{"formula": "10H-lead diiodide", "case": "sheet, 1-layer slab", "xc": "PBEsol", "electron affinity χ [eV]": 3.93}
{"formula": "tetragonal ordered Si0.5Ge0.5(100) surface", "sg": "I-4m2", "case": "hydrogen-terminated film, 7.8 Å thick", "xc": "PBEsol", "electron affinity χ [eV]": 3.51}